Computed values

Within AM05, Bi2O2Se (#139) (uniaxial strain ε = -0.5% along [100]) is found to have an energy difference ΔE with respect to the unstrained lattice of 0.196 meV/atom and a σ (uniaxial, tension positive) of -0.616 GPa.

kesterite SnZnCu2Se4 (biaxial ε∥ = +0.5%, (100) plane) was studied in DFT (PBEsol), where its energy difference ΔE with respect to the unstrained lattice equals 0.242 meV/atom and its mean biaxial stress (tension positive) equals 0.342 GPa.

RaLi4Sb2 (#166) (biaxial ε∥ = -0.5%, (0001) plane) was studied in revTPSS, where its energy difference ΔE with respect to the unstrained lattice equals 0.306 meV/atom and its mean biaxial stress (tension positive) equals -0.380 GPa.

SnHfS4 (#156) (uniaxial strain ε = +3% along [1-100]) was studied in PET-OMat-S+D3(BJ) (machine-learned potential), where its energy difference ΔE with respect to the unstrained lattice equals 7.691 meV/atom and its σ (uniaxial, tension positive) equals 3.615 GPa.

Within HISS, Ga2Ag3Ca (#65) (biaxial ε∥ = -2%, (001) plane) (remark: doubtful) is found to have an energy difference ΔE with respect to the unstrained lattice of 7.019 meV/atom.

BaSrTe2 (P4/mmm) (+1% uniaxial strain along [001]) was studied in PET-OMat-S (machine-learned potential), where its energy difference ΔE with respect to the unstrained lattice equals 0.806 meV/atom and its σ (uniaxial, tension positive) equals 0.617 GPa.

α-Sb2Te3 (uniaxial strain ε = -0.8% along [1-100]) was studied in rVV10, where its energy difference ΔE with respect to the unstrained lattice equals 0.327 meV/atom and its σ (uniaxial, tension positive) equals -0.381 GPa.

SiC (#136) (uniaxial strain ε = -2% along [100]) was studied in DFT (PBEsol), where its energy difference ΔE with respect to the unstrained lattice equals 4.082 meV/atom and its σ (uniaxial, tension positive) equals -5.926 GPa.